First-principles data

gas-phase ligand exchange between TaH$_{2}$Br$_{3}$ and SiH$_{4}$ to form TaH$_{3}$Br$_{2}$ and SiH$_{3}$Br; ωB97X-D3(BJ); R_Ta–Br (reacting bond in reactant 1) 2.41 Å; MBO of the reacting Ta–Br bond in reactant 1 1.18; Hirshfeld charge of Ta in the first reactant 0.48 e; bond distance d(Si–H) (reactant 2, reacting bond) 1.48 Å; Mayer bond order in reactant 2 of the Si–H bond involved in the reaction 0.96; Hirshfeld atomic charge q(Si) in the second reactant 0.29 e